At the MS1 level, a (001)-oriented surface of orthorhombic Ti5VIr6 [Immm, no. 71] (18.2 Å film) (remark: doubtful: it includes the strain energy of another functional's geometry) shows a surface energy σ of 2.8 J/m².
According to rMS-RPBEl, a (110)-oriented surface of tetragonal VCr8 [I4/mmm, no. 139] (12.0 Å film) (remark: doubtful: it includes the strain energy of another functional's geometry) has a surface energy σ of 3.4 J/m².
At the r2SCAN+rVV10 level, a (110)-oriented surface of monoclinic Sr2Mn2SnO8 [C2/m, no. 12] (5.2 Å film) (remark: doubtful: it includes the strain energy of another functional's geometry) shows a surface energy σ of 1.0 J/m².
According to PBEsol, the (110) surface of Pd5Ge [C2/m] (13.3 Å film) has a surface energy σ of 1.6 J/m².
At the SevenNet-0 (machine-learned potential) level, a (100)-oriented surface of monoclinic V5Pd [C2/m, no. 12] (13.3 Å film) shows a surface energy σ of 2.9 J/m².
According to PBEsol, a (001)-oriented surface of orthorhombic Hf2CuSi4 [Cmcm, no. 63] (5.5 Å film) has a surface energy σ of 2.1 J/m².
At the PBEsol+SOC level, a (100)-oriented surface of monoclinic CoMnS3 [P21/m, no. 11] (11.3 Å film) shows a surface energy σ of 0.8 J/m².
According to r²SCAN, a (110)-oriented surface of orthorhombic Sb2OS2 [Cmc21, no. 36] (7.4 Å film) (remark: doubtful: it includes the strain energy of another functional's geometry) has a surface energy σ of 0.0 J/m².
At the LDA level, a (110)-oriented surface of L10 FeNi [P4/mmm, no. 123] (10.5 Å film) (remark: doubtful: it includes the strain energy of another functional's geometry) shows a surface energy σ of 3.0 J/m².
According to BEEF-vdW, the (100) surface of W3Mo [P4/nmm] (9.4 Å film) (remark: doubtful: it includes the strain energy of another functional's geometry) has a surface energy σ of 4.0 J/m².
At the PET-MAD-S 1.6 (machine-learned potential) level, the (100) surface of Cu2AlTeSe2 [Cmc21] (5.9 Å film) shows a surface energy σ of 0.3 J/m².
At the r²SCAN level, a (010)-oriented surface of monoclinic Y2IrSi2 [C2/m, no. 12] (8.3 Å film) shows a surface energy σ of 1.8 J/m².
At the PBEsol level, the (100) surface of WCoPt2 [I4/mmm] (7.5 Å film) shows a surface energy σ of 2.8 J/m².
At the PBEsol level, a (110)-oriented surface of monoclinic Ag3Al7 [C2/m, no. 12] (5.8 Å film) shows a surface energy σ of 0.9 J/m².
At the PBEsol level, the (100) surface of CsSbF4 [C2] (15.1 Å film) shows a surface energy σ of 0.1 J/m².
At the WC level, the (001) surface of Pd7Cu4In [P-1] (13.2 Å film) (remark: doubtful: it includes the strain energy of another functional's geometry) shows a surface energy σ of 1.8 J/m².